{"formula": "BaCdO2 (barium cadmium oxide)", "sg": "No. 62", "case": "(001) surface plane, film 11.9 angstroms in thickness", "xc": "DFT (PBEsol)", "γ_surf [J/m²]": 0.86}
{"formula": "CaMgZn2Al", "sg": "I-4m2", "case": "(100) surface, 12.6 Å film", "xc": "SevenNet-l3i5 (machine-learned potential)", "γ_surf [J/m²]": 0.69}